First-principles data

At the SOGGA11 level, W2RuAg [Cmmm] shows an average volume per atom of 15.6 Å³ per atom.
According to DFT (LDA), In5PBi2Sb2 [R3m] has an average volume per atom of 33.0 Å³ per atom.